First-principles data

rubidium hydroxide (RbOH) (space group P2_1/m), under biaxial strain of +1.5% in the (010) plane / GW (G0W0 from PBE) / computed band gap 5.72 eV
ZrTi3O8 (space group P-4m2), -1.2% biaxial strain in the (110) plane / HSE / computed band gap 3.53 eV